{"compound": "HfZrO4", "space_group": "Pc", "system": "scandium substituting for hafnium adjacent to the oxygen vacancy (Sc_Hf–V_O), polar orthorhombic phase, Hf and Zr in alternate (001) planes, charge +2, spin 1/2, on the O site with 2 Hf and 1 Zr at a mean 2.11 Å, about C1 symmetry, nucleus: Sc with 6 O at 2.05 to 2.24 Å, part of the defect, 2.24 Å from the atom with the most spin", "method": "hybrid DFT (HSE06)", "remark": "transition-metal guests' couplings missed their lab check", "⁴⁵Sc hyperfine tensor eigenvalue closest to zero [MHz]": -7.33, "intermediate-magnitude principal value of the ⁴⁵Sc hyperfine tensor [MHz]": -9.88, "largest-magnitude principal ⁴⁵Sc HFCC [MHz]": -10.5, "⁴⁵Sc hyperfine A_iso (core-polarization term) [MHz]": 1.13}